Calculated properties

With scalar-relativistic r²SCAN, we obtain for an isolated pair of neutral Ti and Hf atoms (lowest electronic state found, positive if the Hf end is positive) a dipole moment at R = 1.3 Å of -0.72 D, a dipole moment at R = 1.4 Å of -0.75 D, a dipole moment at R = 1.5 Å of -0.74 D, a dipole moment at R = 1.6 Å of -0.76 D, a dipole moment at R = 1.8 Å of -2.15 D and a dipole moment at R = 2 Å of -1.82 D.
Calculations on the F-43m GaAs host with sulfur incorporated at 3.7% of the arsenic lattice positions (8.1×10²⁰ cm⁻³) (periodic dopants in the neutral charge state, lattice vectors of the r2SCAN-relaxed undoped host, spin-orbit effects omitted) with r2SCAN (remark: the same calculation in HSE06 missed its lab check; the sampled k-points may miss some valleys) yield an optical effective mass of the conduction electrons of 0.227 m0 and an intraband plasma frequency of 2.22 eV.
With HSE06, we obtain for C on Al's site in alpha-Al2O3 (R-3c) (charge 0, spin 1/2, about C3 symmetry, nucleus: Al with 6 O at 1.83 to 1.97 Å, 2.95 Å from the atom with the most spin, mean of 3 alike) (remark: the isotropic part lacks core polarization) an aluminum-27 A-tensor principal value closest to zero of 4.80 MHz, a ²⁷Al principal hyperfine constant Aii (middle in magnitude) of 5.22 MHz and a largest-magnitude principal component of A(²⁷Al) of 7.93 MHz.
With r2SCAN, we obtain for YNiAl2 (Cmcm) (r2SCAN structure, axes a < c < b) a resistivity–mean free path product for transport along a, constant-λ approximation of 12.1 ×10⁻¹⁶ Ω m², a resistivity–mean free path product for transport along b, constant-λ approximation of 19.8 ×10⁻¹⁶ Ω m², a ρ₀λ product along c (constant mean free path approximation) of 26.8 ×10⁻¹⁶ Ω m² and a ρλ product (constant mean free path, from the direction-averaged conductivity) of 17.6 ×10⁻¹⁶ Ω m².
With TASK on r²SCAN+rVV10 geometries, we obtain for an orthorhombic (Pca2_1) Hf₀.₅Zr₀.₅O₂(111) ferroelectric capacitor with Ru(0001) electrodes at zero bias (6 cation planes thick, ordered alloy, hcp Ru strained to fit the film, abrupt single-domain model, polarization counted from cubic fluorite, with 1/4 O added for each outermost cation at its top interface, at the top electrode) (remark: the same calculation in r2SCAN+rVV10 missed its lab check; includes any change in the interface's bonding) a switching-induced shift of the electron injection barrier (P away from minus toward the electrode) of -0.08 eV.
With ωB97M-V//ωB97X-D3(BJ), we obtain for the gas-phase ion-pair formation e⁻ + TiCp2Cl2 → TiCpCl2⁺ + Cp⁻ + e⁻ (remark: not checked against measurements) a thermochemical threshold at 0 K of 8.26 eV.
With r2SCAN, we obtain for polar Pca2₁ ZrO₂ containing Fe on 18.8% of cation sites together with compensating O-site vacancies on 4.69% of O sites (fully relaxed (zero stress), one Zr₂₆Fe₆O₆₁ SQS realization, single ferroelectric domain, Voigt axes 1 ∥ long lattice vector and 3 ∥ P counted from fluorite) (remark: not checked against measurements) a C44 of 64 GPa, a C55 of 39 GPa and a C66 of 77 GPa.
With optB88-vdW//rev-vdW-DF2, we obtain for SiI4 adsorbed on Si-terminated ZrSi2(021) (axes c < a < b) (remark: the same calculation in rev-vdW-DF2 missed its lab check on binding energies; some starts fell apart, so it may be short-lived) a G_ads (harmonic), 10 Pa, 200 °C of -0.32 eV, a G_ads (harmonic), 10 Pa, 300 °C of -0.05 eV and a G_ads (harmonic), 10 Pa, 400 °C of 0.21 eV.